Computed values

compound & system & functional & remark & result \\
\hline
gas-phase abstraction Ir(EtCp)(cod) + H → Ir(cyclo[CH2CH2CHCHCH2CHCHCH])(EtCp) + H2 & cod: 1,5-cyclooctadiene & transition-state theory with Eckart tunneling on PBE0-D3(BJ)//ωB97X-D3(BJ) & not checked against measurements & base-10 logarithm of the limiting high-pressure rate constant k_∞ in cm³ molecule⁻¹ s⁻¹ at 100 °C -11.3; base-10 logarithm of the limiting high-pressure rate constant k_∞ in cm³ molecule⁻¹ s⁻¹ at 200 °C -11.1; base-10 logarithm of the limiting high-pressure rate constant k_∞ in cm³ molecule⁻¹ s⁻¹ at 300 °C -11.0; base-10 logarithm of the limiting high-pressure rate constant k_∞ in cm³ molecule⁻¹ s⁻¹ at 400 °C -10.9 \\
protolytic elimination of HCl from MoOCl4 + CH3OH to form MoO(CH3O)Cl3 in the gas phase & - & transition-state theory with Eckart tunneling on CCSD(T)//ωB97X-D3(BJ) & the same calculation in ωB97M-V missed its lab check on rates; its basis overbinds saddles with such heavy atoms, so the barrier is probably too low & base-10 logarithm of the limiting high-pressure rate constant k_∞ in cm³ molecule⁻¹ s⁻¹ at 100 °C -14.9; base-10 logarithm of the limiting high-pressure rate constant k_∞ in cm³ molecule⁻¹ s⁻¹ at 200 °C -14.8; base-10 logarithm of the limiting high-pressure rate constant k_∞ in cm³ molecule⁻¹ s⁻¹ at 300 °C -14.6; base-10 logarithm of the limiting high-pressure rate constant k_∞ in cm³ molecule⁻¹ s⁻¹ at 400 °C -14.5 \\
reaction of SiCl4 with Si2H6 to form SiH3SiCl3 and SiH3Cl in the gas phase & - & transition-state theory with Eckart tunneling on CCSD(T)//ωB97X-D3(BJ) & not checked against measurements & base-10 logarithm of the limiting high-pressure rate constant k_∞ in cm³ molecule⁻¹ s⁻¹ at 100 °C -53.8; base-10 logarithm of the limiting high-pressure rate constant k_∞ in cm³ molecule⁻¹ s⁻¹ at 200 °C -45.4; base-10 logarithm of the limiting high-pressure rate constant k_∞ in cm³ molecule⁻¹ s⁻¹ at 300 °C -39.9; base-10 logarithm of the limiting high-pressure rate constant k_∞ in cm³ molecule⁻¹ s⁻¹ at 400 °C -36.0 \\
gas-phase ligand exchange between MoF5 and Si2H6 to form MoHF4 and SiH3SiH2F & - & transition-state theory with Eckart tunneling on PW6B95-D3(BJ)//ωB97X-D3(BJ) (ωB97X-V for some structures) & not checked against measurements & base-10 logarithm of the limiting high-pressure rate constant k_∞ in cm³ molecule⁻¹ s⁻¹ at 100 °C -20.2; base-10 logarithm of the limiting high-pressure rate constant k_∞ in cm³ molecule⁻¹ s⁻¹ at 200 °C -19.0; base-10 logarithm of the limiting high-pressure rate constant k_∞ in cm³ molecule⁻¹ s⁻¹ at 300 °C -18.2; base-10 logarithm of the limiting high-pressure rate constant k_∞ in cm³ molecule⁻¹ s⁻¹ at 400 °C -17.6 \\
gas-phase reaction Al(CH3)3 + cyclo[CH2SiH2CH2SiH2] → Al(CH2SiH2CH2SiH2CH3)(CH3)2 & second reactant: a molecular model of a carbosilane ring of two Si; surface modeled: a low-k organosilicate & transition-state theory with Eckart tunneling on r2SCAN-D4//ωB97X-D3(BJ) & not checked against measurements & base-10 logarithm of the limiting high-pressure rate constant k_∞ in cm³ molecule⁻¹ s⁻¹ at 100 °C -27.1; base-10 logarithm of the limiting high-pressure rate constant k_∞ in cm³ molecule⁻¹ s⁻¹ at 200 °C -24.6; base-10 logarithm of the limiting high-pressure rate constant k_∞ in cm³ molecule⁻¹ s⁻¹ at 300 °C -22.9; base-10 logarithm of the limiting high-pressure rate constant k_∞ in cm³ molecule⁻¹ s⁻¹ at 400 °C -21.7 \\
abstraction reaction InF3 + CH3 → InF2 + CH3F in the gas phase & - & transition-state theory with Eckart tunneling on PW6B95-D3(BJ)//ωB97X-D3(BJ) & - & base-10 logarithm of the limiting high-pressure rate constant k_∞ in cm³ molecule⁻¹ s⁻¹ at 100 °C -17.2; base-10 logarithm of the limiting high-pressure rate constant k_∞ in cm³ molecule⁻¹ s⁻¹ at 200 °C -16.0; base-10 logarithm of the limiting high-pressure rate constant k_∞ in cm³ molecule⁻¹ s⁻¹ at 300 °C -15.3; base-10 logarithm of the limiting high-pressure rate constant k_∞ in cm³ molecule⁻¹ s⁻¹ at 400 °C -14.7 \\
gas-phase reaction SiCl(CH3)3 + SiH3N(CH3)2 → SiCl(CH3)2(N(CH3)2) + SiH3CH3 & - & transition-state theory with Eckart tunneling on PW6B95-D3(BJ)//ωB97X-D3(BJ) & not checked against measurements & base-10 logarithm of the limiting high-pressure rate constant k_∞ in cm³ molecule⁻¹ s⁻¹ at 100 °C -40.8; base-10 logarithm of the limiting high-pressure rate constant k_∞ in cm³ molecule⁻¹ s⁻¹ at 200 °C -35.7; base-10 logarithm of the limiting high-pressure rate constant k_∞ in cm³ molecule⁻¹ s⁻¹ at 300 °C -32.4; base-10 logarithm of the limiting high-pressure rate constant k_∞ in cm³ molecule⁻¹ s⁻¹ at 400 °C -30.0 \\
the gas-phase reaction HfCp2Cl2 + cyclo[NHSiH2NHSiH2] → Hf(cyclo[NSiH2NHSiH2])CpCl2 + CpH & second reactant: a molecular model of a silazane ring of two Si; surface modeled: silicon nitride & transition-state theory with Eckart tunneling on ωB97M-V//ωB97X-D3(BJ) & not checked against measurements; a structure keeps a stray imaginary mode & base-10 logarithm of the limiting high-pressure rate constant k_∞ in cm³ molecule⁻¹ s⁻¹ at 100 °C -32.2; base-10 logarithm of the limiting high-pressure rate constant k_∞ in cm³ molecule⁻¹ s⁻¹ at 200 °C -28.7; base-10 logarithm of the limiting high-pressure rate constant k_∞ in cm³ molecule⁻¹ s⁻¹ at 300 °C -26.4; base-10 logarithm of the limiting high-pressure rate constant k_∞ in cm³ molecule⁻¹ s⁻¹ at 400 °C -24.8 \\
gas-phase ligand exchange Rh(C2H4)2Cp + AlH3 → RhH(C2H4)2 + AlH2Cp & - & transition-state theory with Eckart tunneling on PW6B95-D3(BJ)//ωB97X-D3(BJ) & not checked against measurements & base-10 logarithm of the limiting high-pressure rate constant k_∞ in cm³ molecule⁻¹ s⁻¹ at 100 °C -17.7; base-10 logarithm of the limiting high-pressure rate constant k_∞ in cm³ molecule⁻¹ s⁻¹ at 200 °C -16.0; base-10 logarithm of the limiting high-pressure rate constant k_∞ in cm³ molecule⁻¹ s⁻¹ at 300 °C -15.5; base-10 logarithm of the limiting high-pressure rate constant k_∞ in cm³ molecule⁻¹ s⁻¹ at 400 °C -15.2 \\
formation of Zn(C2H4)(C2H5) and H2 from Zn(C2H5)2 and a free H atom via gas-phase abstraction & - & transition-state theory with Eckart tunneling on CCSD(T)//ωB97X-D3(BJ) & this method's rates of abstraction were about tenfold off measurements; its basis overbinds saddles with such heavy atoms, so the barrier is probably too low & base-10 logarithm of the limiting high-pressure rate constant k_∞ in cm³ molecule⁻¹ s⁻¹ at 100 °C -14.3; base-10 logarithm of the limiting high-pressure rate constant k_∞ in cm³ molecule⁻¹ s⁻¹ at 200 °C -13.5; base-10 logarithm of the limiting high-pressure rate constant k_∞ in cm³ molecule⁻¹ s⁻¹ at 300 °C -12.9; base-10 logarithm of the limiting high-pressure rate constant k_∞ in cm³ molecule⁻¹ s⁻¹ at 400 °C -12.5 \\
gas-phase protolysis MoOF4 + HN(CH3)2 → MoO(N(CH3)2)F3 + HF & - & transition-state theory with Eckart tunneling on PW6B95-D3(BJ)//ωB97X-D3(BJ) & the same calculation in ωB97M-V missed its lab check on rates & base-10 logarithm of the limiting high-pressure rate constant k_∞ in cm³ molecule⁻¹ s⁻¹ at 100 °C -18.4; base-10 logarithm of the limiting high-pressure rate constant k_∞ in cm³ molecule⁻¹ s⁻¹ at 200 °C -17.5; base-10 logarithm of the limiting high-pressure rate constant k_∞ in cm³ molecule⁻¹ s⁻¹ at 300 °C -16.9; base-10 logarithm of the limiting high-pressure rate constant k_∞ in cm³ molecule⁻¹ s⁻¹ at 400 °C -16.5 \\
oxidative addition reaction PtCl2(CO) + HCl → PtHCl3(CO) in the gas phase & - & transition-state theory with Eckart tunneling on ωB97M-V//ωB97X-D3(BJ) & this method missed its lab check on rates; may be far slower at low pressure & base-10 logarithm of the limiting high-pressure rate constant k_∞ in cm³ molecule⁻¹ s⁻¹ at 100 °C -15.8; base-10 logarithm of the limiting high-pressure rate constant k_∞ in cm³ molecule⁻¹ s⁻¹ at 200 °C -15.2; base-10 logarithm of the limiting high-pressure rate constant k_∞ in cm³ molecule⁻¹ s⁻¹ at 300 °C -14.8; base-10 logarithm of the limiting high-pressure rate constant k_∞ in cm³ molecule⁻¹ s⁻¹ at 400 °C -14.5 \\
abstraction reaction TiF4 + SiCl3 → TiF3 + SiCl3F in the gas phase & - & transition-state theory with Eckart tunneling on ωB97M-V//ωB97X-D3(BJ) & not checked against measurements & base-10 logarithm of the limiting high-pressure rate constant k_∞ in cm³ molecule⁻¹ s⁻¹ at 100 °C -19.0; base-10 logarithm of the limiting high-pressure rate constant k_∞ in cm³ molecule⁻¹ s⁻¹ at 200 °C -18.0; base-10 logarithm of the limiting high-pressure rate constant k_∞ in cm³ molecule⁻¹ s⁻¹ at 300 °C -17.3; base-10 logarithm of the limiting high-pressure rate constant k_∞ in cm³ molecule⁻¹ s⁻¹ at 400 °C -16.8 \\
gas-phase oxygen transfer Rh(acac) + N2O → RhO(acac) + N2 & acac: acetylacetonate & transition-state theory with Eckart tunneling on ωB97M-V//ωB97X-D3(BJ) & this method missed its lab check on rates; a ground state's spin is unsure & base-10 logarithm of the limiting high-pressure rate constant k_∞ in cm³ molecule⁻¹ s⁻¹ at 100 °C -20.9; base-10 logarithm of the limiting high-pressure rate constant k_∞ in cm³ molecule⁻¹ s⁻¹ at 200 °C -19.4; base-10 logarithm of the limiting high-pressure rate constant k_∞ in cm³ molecule⁻¹ s⁻¹ at 300 °C -18.5; base-10 logarithm of the limiting high-pressure rate constant k_∞ in cm³ molecule⁻¹ s⁻¹ at 400 °C -17.8 \\
the gas-phase ligand exchange MoO2F2 + Si2H6 → MoH(O)2F + SiH3SiH2F & - & transition-state theory with Eckart tunneling on PW6B95-D3(BJ)//ωB97X-D3(BJ) & not checked against measurements & base-10 logarithm of the limiting high-pressure rate constant k_∞ in cm³ molecule⁻¹ s⁻¹ at 100 °C -23.4; base-10 logarithm of the limiting high-pressure rate constant k_∞ in cm³ molecule⁻¹ s⁻¹ at 200 °C -21.4; base-10 logarithm of the limiting high-pressure rate constant k_∞ in cm³ molecule⁻¹ s⁻¹ at 300 °C -20.1; base-10 logarithm of the limiting high-pressure rate constant k_∞ in cm³ molecule⁻¹ s⁻¹ at 400 °C -19.2 \\
formation of SiH(CH2)(CH3)2 and OH from SiH(CH3)3 and a free O atom via gas-phase abstraction & - & transition-state theory with Eckart tunneling on PBE0-D3(BJ)//ωB97X-D3(BJ) & - & base-10 logarithm of the limiting high-pressure rate constant k_∞ in cm³ molecule⁻¹ s⁻¹ at 100 °C -11.9; base-10 logarithm of the limiting high-pressure rate constant k_∞ in cm³ molecule⁻¹ s⁻¹ at 200 °C -11.9; base-10 logarithm of the limiting high-pressure rate constant k_∞ in cm³ molecule⁻¹ s⁻¹ at 300 °C -11.8; base-10 logarithm of the limiting high-pressure rate constant k_∞ in cm³ molecule⁻¹ s⁻¹ at 400 °C -11.7 \\
gas-phase oxidative addition Ru(chd)(CO)2 + NH3 → RuH(NH2)(chd)(CO)2 & chd: 1,3-cyclohexadiene & transition-state theory with Eckart tunneling on PW6B95-D3(BJ)//ωB97X-D3(BJ) & the same calculation in ωB97M-V missed its lab check on rates; part of the path wasn't followed, so the barrier may be higher; may be far slower at low pressure & base-10 logarithm of the limiting high-pressure rate constant k_∞ in cm³ molecule⁻¹ s⁻¹ at 100 °C -28.9; base-10 logarithm of the limiting high-pressure rate constant k_∞ in cm³ molecule⁻¹ s⁻¹ at 200 °C -25.7; base-10 logarithm of the limiting high-pressure rate constant k_∞ in cm³ molecule⁻¹ s⁻¹ at 300 °C -23.5; base-10 logarithm of the limiting high-pressure rate constant k_∞ in cm³ molecule⁻¹ s⁻¹ at 400 °C -22.0 \\
gas-phase oxidative addition Ru(chd)(CO)2 + H2O → RuH(chd)(OH)(CO)2 & chd: 1,3-cyclohexadiene & transition-state theory with Eckart tunneling on PBE0-D3(BJ)//ωB97X-D3(BJ) & the same calculation in ωB97M-V missed its lab check on rates; part of the path wasn't followed, so the barrier may be higher; may be far slower at low pressure & base-10 logarithm of the limiting high-pressure rate constant k_∞ in cm³ molecule⁻¹ s⁻¹ at 100 °C -28.4; base-10 logarithm of the limiting high-pressure rate constant k_∞ in cm³ molecule⁻¹ s⁻¹ at 200 °C -25.3; base-10 logarithm of the limiting high-pressure rate constant k_∞ in cm³ molecule⁻¹ s⁻¹ at 300 °C -23.3; base-10 logarithm of the limiting high-pressure rate constant k_∞ in cm³ molecule⁻¹ s⁻¹ at 400 °C -21.8 \\
the gas-phase reaction SiCl(CH3)3 + cyclo[OSiH2OSiH2] → Si(CH3)3(OSiH2OSiH2Cl) & second reactant: a molecular model of a siloxane ring of two Si; surface modeled: silica & transition-state theory with Eckart tunneling on ωB97M-V//ωB97X-D3(BJ) & not checked against measurements & base-10 logarithm of the limiting high-pressure rate constant k_∞ in cm³ molecule⁻¹ s⁻¹ at 100 °C -24.5; base-10 logarithm of the limiting high-pressure rate constant k_∞ in cm³ molecule⁻¹ s⁻¹ at 200 °C -22.4; base-10 logarithm of the limiting high-pressure rate constant k_∞ in cm³ molecule⁻¹ s⁻¹ at 300 °C -21.1; base-10 logarithm of the limiting high-pressure rate constant k_∞ in cm³ molecule⁻¹ s⁻¹ at 400 °C -20.1 \\
gas-phase ligand exchange between SiH2Cl2 and BH3 to form SiH3Cl and BH2Cl & - & transition-state theory with Eckart tunneling on r2SCAN-D4//ωB97X-D3(BJ) & not checked against measurements & base-10 logarithm of the limiting high-pressure rate constant k_∞ in cm³ molecule⁻¹ s⁻¹ at 100 °C -17.8; base-10 logarithm of the limiting high-pressure rate constant k_∞ in cm³ molecule⁻¹ s⁻¹ at 200 °C -16.9; base-10 logarithm of the limiting high-pressure rate constant k_∞ in cm³ molecule⁻¹ s⁻¹ at 300 °C -16.2; base-10 logarithm of the limiting high-pressure rate constant k_∞ in cm³ molecule⁻¹ s⁻¹ at 400 °C -15.8 \\
reaction of SnCl4 with SiH2Cl2 to form Sn(SiHCl2)Cl3 and HCl in the gas phase & - & transition-state theory with Eckart tunneling on PBE0-D3(BJ)//ωB97X-D3(BJ) & not checked against measurements & base-10 logarithm of the limiting high-pressure rate constant k_∞ in cm³ molecule⁻¹ s⁻¹ at 100 °C -39.9; base-10 logarithm of the limiting high-pressure rate constant k_∞ in cm³ molecule⁻¹ s⁻¹ at 200 °C -34.5; base-10 logarithm of the limiting high-pressure rate constant k_∞ in cm³ molecule⁻¹ s⁻¹ at 300 °C -30.9; base-10 logarithm of the limiting high-pressure rate constant k_∞ in cm³ molecule⁻¹ s⁻¹ at 400 °C -28.4 \\
the gas-phase protolysis Rh(CH2CHCH2)(CO)2 + N2H4 → Rh(NH2NH)(CO)2 + CH3CHCH2 & - & transition-state theory with Eckart tunneling on PW6B95-D3(BJ)//ωB97X-D3(BJ) & the same calculation in ωB97M-V missed its lab check on rates & base-10 logarithm of the limiting high-pressure rate constant k_∞ in cm³ molecule⁻¹ s⁻¹ at 100 °C -25.2; base-10 logarithm of the limiting high-pressure rate constant k_∞ in cm³ molecule⁻¹ s⁻¹ at 200 °C -23.0; base-10 logarithm of the limiting high-pressure rate constant k_∞ in cm³ molecule⁻¹ s⁻¹ at 300 °C -21.5; base-10 logarithm of the limiting high-pressure rate constant k_∞ in cm³ molecule⁻¹ s⁻¹ at 400 °C -20.4 \\
gas-phase reaction Mo(MeCp)(CO)2(NO) + Si(OH)(NH2)3 → Mo(OSi(NH2)3)(CO)2(NO) + MeCpH & second reactant: a molecular model of a silanol on nitride; surface modeled: silicon nitride; MeCpH: 1-methylcyclopentadiene & transition-state theory with Eckart tunneling on ωB97M-V//ωB97X-D3(BJ) & not checked against measurements; another of the model's groups binds in the highest saddle, which may lie too low; part of the path wasn't followed, so the barrier may be higher & base-10 logarithm of the limiting high-pressure rate constant k_∞ in cm³ molecule⁻¹ s⁻¹ at 100 °C -27.2; base-10 logarithm of the limiting high-pressure rate constant k_∞ in cm³ molecule⁻¹ s⁻¹ at 200 °C -25.1; base-10 logarithm of the limiting high-pressure rate constant k_∞ in cm³ molecule⁻¹ s⁻¹ at 300 °C -23.7; base-10 logarithm of the limiting high-pressure rate constant k_∞ in cm³ molecule⁻¹ s⁻¹ at 400 °C -22.7 \\
gas-phase oxidative addition Ru(C2H5)Cp(CO) + CH3OH → RuH(C2H5)(CH3O)Cp(CO) & - & transition-state theory with Eckart tunneling on r2SCAN-D4//ωB97X-D3(BJ) & the same calculation in ωB97M-V missed its lab check on rates; may be far slower at low pressure & base-10 logarithm of the limiting high-pressure rate constant k_∞ in cm³ molecule⁻¹ s⁻¹ at 100 °C -23.5; base-10 logarithm of the limiting high-pressure rate constant k_∞ in cm³ molecule⁻¹ s⁻¹ at 200 °C -21.6; base-10 logarithm of the limiting high-pressure rate constant k_∞ in cm³ molecule⁻¹ s⁻¹ at 300 °C -20.4; base-10 logarithm of the limiting high-pressure rate constant k_∞ in cm³ molecule⁻¹ s⁻¹ at 400 °C -19.5 \\
gas-phase reaction MoO2Br2 + SiH(OSiH3)3 → MoO2(Si(OSiH3)3)Br + HBr & second reactant: a molecular model of a hydride; surface modeled: silica & transition-state theory with Eckart tunneling on PW6B95-D3(BJ)//ωB97X-D3(BJ) & not checked against measurements; another of the model's groups binds in the highest saddle, which may lie too low & base-10 logarithm of the limiting high-pressure rate constant k_∞ in cm³ molecule⁻¹ s⁻¹ at 100 °C -36.9; base-10 logarithm of the limiting high-pressure rate constant k_∞ in cm³ molecule⁻¹ s⁻¹ at 200 °C -32.5; base-10 logarithm of the limiting high-pressure rate constant k_∞ in cm³ molecule⁻¹ s⁻¹ at 300 °C -29.6; base-10 logarithm of the limiting high-pressure rate constant k_∞ in cm³ molecule⁻¹ s⁻¹ at 400 °C -27.5 \\
reaction of MoOCl4 with SiH4 to form MoO(SiH3)Cl3 and HCl in the gas phase & - & transition-state theory with Eckart tunneling on PBE0-D3(BJ)//ωB97X-D3(BJ) (ωB97X-V for some structures) & not checked against measurements & base-10 logarithm of the limiting high-pressure rate constant k_∞ in cm³ molecule⁻¹ s⁻¹ at 100 °C -27.7; base-10 logarithm of the limiting high-pressure rate constant k_∞ in cm³ molecule⁻¹ s⁻¹ at 200 °C -24.5; base-10 logarithm of the limiting high-pressure rate constant k_∞ in cm³ molecule⁻¹ s⁻¹ at 300 °C -22.4; base-10 logarithm of the limiting high-pressure rate constant k_∞ in cm³ molecule⁻¹ s⁻¹ at 400 °C -20.9 \\
gas-phase oxidative addition Ru(cod)(CO)2 + H2 → RuH2(cod)(CO)2 & cod: 1,5-cyclooctadiene & transition-state theory with Eckart tunneling on PBE0-D3(BJ)//ωB97X-D3(BJ) & the same calculation in ωB97M-V missed its lab check on rates; in ωB97M-V at 300 °C it's limited by collisions, so only an upper bound; overstated, as the saddle lies below the reactants; may be far slower at low pressure & base-10 logarithm of the limiting high-pressure rate constant k_∞ in cm³ molecule⁻¹ s⁻¹ at 100 °C -8.8; base-10 logarithm of the limiting high-pressure rate constant k_∞ in cm³ molecule⁻¹ s⁻¹ at 200 °C -8.8; base-10 logarithm of the limiting high-pressure rate constant k_∞ in cm³ molecule⁻¹ s⁻¹ at 300 °C -8.8; base-10 logarithm of the limiting high-pressure rate constant k_∞ in cm³ molecule⁻¹ s⁻¹ at 400 °C -8.9 \\
the gas-phase ligand exchange Ti(CH3)Cl3 + BH3 → TiHCl3 + BH2CH3 & - & transition-state theory with Eckart tunneling on PBE0-D3(BJ)//ωB97X-D3(BJ) & not checked against measurements; part of the path wasn't followed, so the barrier may be higher; overstated, as the saddle lies below the reactants; the pair may be trapped as a complex & base-10 logarithm of the limiting high-pressure rate constant k_∞ in cm³ molecule⁻¹ s⁻¹ at 100 °C -13.2; base-10 logarithm of the limiting high-pressure rate constant k_∞ in cm³ molecule⁻¹ s⁻¹ at 200 °C -13.0; base-10 logarithm of the limiting high-pressure rate constant k_∞ in cm³ molecule⁻¹ s⁻¹ at 300 °C -12.9; base-10 logarithm of the limiting high-pressure rate constant k_∞ in cm³ molecule⁻¹ s⁻¹ at 400 °C -12.8 \\
the gas-phase abstraction Ir(MeCp)(chd) + NH2 → Ir(cyclo[CH2CHCHCHCHCH])(MeCp) + NH3 & chd: 1,3-cyclohexadiene & transition-state theory with Eckart tunneling on PW6B95-D3(BJ)//ωB97X-D3(BJ) & not checked against measurements & base-10 logarithm of the limiting high-pressure rate constant k_∞ in cm³ molecule⁻¹ s⁻¹ at 100 °C -14.5; base-10 logarithm of the limiting high-pressure rate constant k_∞ in cm³ molecule⁻¹ s⁻¹ at 200 °C -14.4; base-10 logarithm of the limiting high-pressure rate constant k_∞ in cm³ molecule⁻¹ s⁻¹ at 300 °C -14.2; base-10 logarithm of the limiting high-pressure rate constant k_∞ in cm³ molecule⁻¹ s⁻¹ at 400 °C -14.1 \\
insertion reaction SiH3N(CH3)2 + SiF2 → CH3N(CH3)SiH2SiHF2 in the gas phase & - & transition-state theory with Eckart tunneling on r2SCAN-D4//ωB97X-D3(BJ) & the same calculation in ωB97M-V missed its lab check on rates; may be far slower at low pressure & base-10 logarithm of the limiting high-pressure rate constant k_∞ in cm³ molecule⁻¹ s⁻¹ at 100 °C -20.3; base-10 logarithm of the limiting high-pressure rate constant k_∞ in cm³ molecule⁻¹ s⁻¹ at 200 °C -19.2; base-10 logarithm of the limiting high-pressure rate constant k_∞ in cm³ molecule⁻¹ s⁻¹ at 300 °C -18.4; base-10 logarithm of the limiting high-pressure rate constant k_∞ in cm³ molecule⁻¹ s⁻¹ at 400 °C -17.9 \\
the gas-phase reaction Ru(C6H6) + Si(NH2)4 → RuH(NHSi(NH2)3)(C6H6) & second reactant: a molecular model of an amino group; surface modeled: silicon nitride & transition-state theory with Eckart tunneling on PW6B95-D3(BJ)//ωB97X-D3(BJ) (ωB97X-V for some structures) & not checked against measurements; in ωB97M-V at 300 °C it's limited by collisions, so only an upper bound; another of the model's groups binds in the highest saddle, which may lie too low; needs a change of spin, so may be far slower; overstated, as the saddle lies below the reactants & log10 k_HPL (singlet pathway, T = 100 °C, k in cm³/molecule/s) -9.5; log10 k_HPL (singlet pathway, T = 200 °C, k in cm³/molecule/s) -9.5; log10 k_HPL (singlet pathway, T = 300 °C, k in cm³/molecule/s) -9.5; log10 k_HPL (singlet pathway, T = 400 °C, k in cm³/molecule/s) -9.7 \\
gas-phase ligand exchange between ScCl3 and SiH2I2 to form ScCl2I and SiH2ClI & - & transition-state theory with Eckart tunneling on PBE0-D3(BJ)//ωB97X-D3(BJ) & not checked against measurements & base-10 logarithm of the limiting high-pressure rate constant k_∞ in cm³ molecule⁻¹ s⁻¹ at 100 °C -15.9; base-10 logarithm of the limiting high-pressure rate constant k_∞ in cm³ molecule⁻¹ s⁻¹ at 200 °C -15.7; base-10 logarithm of the limiting high-pressure rate constant k_∞ in cm³ molecule⁻¹ s⁻¹ at 300 °C -15.6; base-10 logarithm of the limiting high-pressure rate constant k_∞ in cm³ molecule⁻¹ s⁻¹ at 400 °C -15.5 \\